{"formula": "an isolated pair of neutral Sc and Pb atoms", "case": "lowest electronic state found, relative to the separate atoms", "xc": "scalar-relativistic CCSD(T)", "remark": "not checked against measurements; lacks spin-orbit coupling, which matters here", "interatomic potential energy U(r) at r = 1.6 Å [eV]": 19.01, "interatomic potential energy U(r) at r = 1.8 Å [eV]": 8.157, "interatomic potential energy U(r) at r = 2 Å [eV]": 3.059, "interatomic potential energy U(r) at r = 2.2 Å [eV]": 0.706, "interatomic potential energy U(r) at r = 2.4 Å [eV]": -0.545, "interatomic potential energy U(r) at r = 2.6 Å [eV]": -1.203}
{"formula": "amorphous InGaZnO4 of low density (5.53 g/cm³)", "case": "In atom (bonded to 5 O; to 6 O without the defect; 2.96 Å from the defect) at an O vacancy holding two H (charge 0; as two H on metals; the missing O was bonded to 2 In, 1 Ga and 1 Zn; nearest metals Ga at 1.7 Å, Zn at 2.1 Å, In at 2.5 Å, In at 2.8 Å and Ga at 2.9 Å)", "xc": "r²SCAN", "remark": "such values missed their lab check, which had only other elements; a learned potential made the glass", "¹¹⁵In NMR quadrupolar coupling parameter C_Q [MHz]": -155, "asymmetry ηQ of the quadrupole coupling tensor": 0.51}
{"formula": "interstitial B at the Σ5 (210)[001] symmetric tilt grain boundary in CsCl-type NiAl", "case": "1.36 solute atoms per nm²", "xc": "RPBE", "remark": "not checked against measurements", "E_seg (best site, relative to the matching site in bulk NiAl, negative if bound) [eV]": -2.82}
{"formula": "clean Cu(111) surface", "case": "Si atom (in Cl5Si2; bonded to 2 Cl and Si, and to 3 Cu of the surface) of reacted Si2Cl6 (split into Cl5Si2 (on Cu) and Cl (on Cu)), coverage 1.14 × 10¹⁴ cm⁻²", "xc": "r2SCAN+rVV10", "remark": "other products may be lower", "d_min(Si–Cl) [angstrom]": 2.11, "longest Si–Cl bond length [angstrom]": 2.12, "interatomic distance between bonded Si atoms [angstrom]": 2.37, "shortest Si(adsorbate)–Cu(surface) bond length [angstrom]": 2.34, "maximum Si–Cu bond distance to the substrate [angstrom]": 2.74, "height relative to the topmost heavy atom of the surface before adsorption [angstrom]": 2.0}
{"formula": "cobalt-doped tetragonal ZrO2 (space group P42/nmc) with Co on 3.12% of its cation sites and compensating vacancies on 1.56% of its O sites", "case": "zero stress, one Zr31CoO63 special quasirandom structure (SQS)", "xc": "r2SCAN+rVV10", "remark": "this method missed its lab check", "average low-frequency dielectric constant at constant strain": 47.6, "lowest principal static κ at fixed strain": 19.2, "intermediate principal static dielectric constant at constant strain": 59.9, "greatest principal value of the static relative permittivity tensor at zero strain change": 63.8}
{"formula": "(321) twin boundary in rutile SnO2", "xc": "r²SCAN", "remark": "not checked against measurements", "grain boundary energy per unit area [J m⁻²]": 1.286, "BFV (boundary free volume per unit area) [angstrom]": 0.10}
{"formula": "K + Ca system (two neutral atoms in free space)", "case": "state: lowest found, energy reference: free atoms", "xc": "scalar-relativistic CCSD(T)", "remark": "not checked against measurements", "interatomic potential energy U(r) at r = 1.8 Å [eV]": 8.543, "interatomic potential energy U(r) at r = 2 Å [eV]": 5.322, "interatomic potential energy U(r) at r = 2.2 Å [eV]": 3.507, "interatomic potential energy U(r) at r = 2.4 Å [eV]": 2.449, "interatomic potential energy U(r) at r = 2.6 Å [eV]": 1.735, "interatomic potential energy U(r) at r = 2.8 Å [eV]": 1.153}
{"formula": "gaseous C2F5I", "case": "name: pentafluoroiodoethane", "xc": "ωB97M-V//ωB97X-D3(BJ)", "remark": "not checked against measurements", "EA (adiabatic) [eV]": 1.38, "anion vertical detachment energy [eV]": 2.94}
{"formula": "bulk o-Hf0.5Zr0.5O2 (space group Pca2_1)", "case": "ordered alloy, at +2% biaxial strain in its (111) plane", "xc": "LDA on r2SCAN+rVV10 geometries", "remark": "not checked against measurements", "calculated band-gap energy [eV]": 3.94}
{"formula": "gaseous TaCl4(StBu)⁺", "case": "doublet, cation of: (tert-butanethiolato)tetrachlorotantalum", "xc": "ωB97X-D3(BJ)", "θ_max(Cl–Ta–S) [deg]": 137}
{"formula": "Mg-doped polar orthorhombic HfO2 (Pca2₁) with Mg on 3.12% of cation sites and charge-compensating vacancies on 1.56% of O sites", "case": "Hf31MgO63 SQS (one configuration), (111) film strained biaxially by +3%, collective polarization reversal, o-t-o path", "xc": "r2SCAN+rVV10", "remark": "this method missed its lab check; the tetragonal structure is no minimum here, so the path may pass by others; real films switch at far lower fields", "forward intrinsic coercive field (maximum-slope estimate from the switching path) [MV/cm]": 9.8, "theoretical intrinsic coercivity from the steepest slope of the polarization-reversal path, backward [MV/cm]": 10.6}
{"formula": "Zn,O-codoped wurtzite GaN with 4.17% of the cation sites occupied by Zn and 4.17% of the anion sites by O", "case": "zero stress, one Ga46Zn2N46O2 special quasirandom structure (SQS)", "xc": "r2SCAN+rVV10", "remark": "not checked against measurements", "piezoelectrically stiffened longitudinal sound velocity along the c axis [km/s]": 8.08}
{"formula": "α-cristobalite SiO2(101) with 4.9 single silanols per nm²", "case": "band of the antisymmetric Si-O stretch of O bonded to C and Si (mixed with the skeletal bend at Si bonded to C and three O; one mode per cell) at the reacting site after the step O-H* + Si(nPr)(OMe)3 → O-Si(nPr)(OMe)2* + MeOH, 1.6 nm² cell", "xc": "rev-vdW-DF2", "remark": "the product may have lower forms", "average bond length for the stretching mode [angstrom]": 1.656}
{"formula": "reaction MoF(NH2)(g) → Mo(NH2)(g) + F(g)", "xc": "r2SCAN-D4//ωB97X-D3(BJ)", "remark": "not checked against measurements; a structure keeps a stray imaginary mode", "BDE at 0 K [eV]": 5.60}
{"formula": "C", "sg": "Fd-3m", "case": "As on C's site, charge +1, no free-carrier scattering, 1e20 defects/cm³", "xc": "HSE06 (partly with r2SCAN force constants) + T-matrix and Boltzmann transport", "remark": "the same calculation in r2SCAN missed its lab check on dopants that give free carriers; from a small supercell, whose images affect the defect strongly", "κL (300 K, defect mass perturbation only) [W m-1 K-1]": 655, "κ_lat at 300 K with the defect modeled as a pure force-constant perturbation [W m-1 K-1]": 1460}
{"formula": "the gas-phase dissociative ionization e⁻ + Mo(C6H6)(CO)2 → Mo(C6H6)(CO)⁺ + CO + 2 e⁻", "xc": "ωB97M-V//ωB97X-D3(BJ)", "remark": "not checked against measurements; far from the other functionals", "Eth (thermochemical, 0 K) [eV]": 8.15}
{"formula": "the reaction CH3CH(O)CHN(CH2)CH2* → CH3CHCHN(CH2)CH2* + O* on Si-terminated NiSi2(111)", "xc": "optB88-vdW//rev-vdW-DF2", "remark": "not checked against measurements", "ΔEr (each adsorbed species calculated separately) [eV]": 0.09}
{"formula": "tetragonal HfO2", "sg": "P42/nmc, No. 137", "case": "C in an interstitial position", "xc": "G0W0@r2SCAN + r2SCAN relaxation energies", "remark": "a lower state may be missing; the host's gap may be too narrow; not converged with the cell's size; not checked against measurements", "(2+/0) level relative to the valence band maximum [eV]": 4.25}
{"formula": "wurtzite GaN with Gd on 41.7% of the cation sites", "case": "stress-free, one quasi-random Ga28Gd20N48 cell", "xc": "PBEsol", "remark": "not checked against measurements", "a lattice parameter [angstrom]": 3.464, "unit-cell dimension along the c axis [angstrom]": 5.392}
{"formula": "gaseous Si(GeH3)Cl3", "case": "name: trichloro(germyl)silane", "xc": "B2GP-PLYP-D3(BJ)//ωB97X-D3(BJ)", "remark": "not checked against measurements", "AIE [eV]": 9.55, "EA (adiabatic) [eV]": 0.58, "anion vertical detachment energy [eV]": 2.74}
{"formula": "vanadium on Se's site in free-standing monolayer 2H-WSe2", "xc": "HSE06", "remark": "such sites, shapes and spins missed their lab check", "nearest-neighbour V–W distance in charge state +1 [angstrom]": 2.63, "Bader charge on V (q = +1) [e]": 0.95, "nearest-neighbour V–W distance in charge state 0 [angstrom]": 2.62, "Bader charge on V (q = 0) [e]": 0.89, "nearest-neighbour V–W distance in charge state -1 [angstrom]": 2.63, "Bader charge on V (q = -1) [e]": 0.83}
{"formula": "insertion SiH3N(CH3)2(g) + SiF2(g) → CH3N(CH3)SiH2SiHF2(g)", "xc": "transition-state theory with Eckart tunneling on PBE0-D3(BJ)//ωB97X-D3(BJ)", "remark": "the same calculation in ωB97M-V missed its lab check on rates; may be far slower at low pressure", "decadic logarithm of the reaction rate constant in cm³ per molecule per second at 100 °C in the high-pressure limit": -21.4, "decadic logarithm of the reaction rate constant in cm³ per molecule per second at 200 °C in the high-pressure limit": -20.1, "decadic logarithm of the reaction rate constant in cm³ per molecule per second at 300 °C in the high-pressure limit": -19.1, "decadic logarithm of the reaction rate constant in cm³ per molecule per second at 400 °C in the high-pressure limit": -18.5}
{"formula": "decomposition of adsorbed CF3C(O)2CHC(CF3)O to adsorbed CHC(CF3)O and adsorbed CF3C(O)O on the Rh(211) surface", "xc": "rev-vdW-DF2", "breaking C–C bond length in the transition state [angstrom]": 1.97, "TS imaginary mode frequency with a frozen slab (absolute value) [cm^-1]": 391, "net charge on the adsorbate at the saddle point (Bader partitioning) [e]": -1.24, "ZPE correction to Ea,fwd [eV]": -0.02}
{"formula": "shorted MIM capacitor with a wurtzite Al0.67Sc0.33N(0001) dielectric and Al(111) electrodes", "case": "8 cation planes thick, ordered alloy with zigzag chains of the rarer cation, fcc Al strained to fit the film, abrupt single-domain model, with 1/3 O added for each outermost cation at its top interface, polarized away from the top interface, at the interface that the polarization points toward", "xc": "r2SCAN+rVV10", "remark": "not checked against measurements; an electrode reconstructed", "out-of-plane separation Δz between the film's outermost cations and the electrode's terminating plane [angstrom]": 2.72, "out-of-plane buckling of the electrode's atomic layer adjacent to the film [angstrom]": 0.06, "QTAIM charge per unit area on the closer half of the electrode [e/nm²]": -2.79, "mean Bader charge on the outermost nitrogen atoms of the film [e]": -2.24, "maximum vertical offset Δz of the film's N from its outermost cations (positive toward the electrode) [angstrom]": -0.49}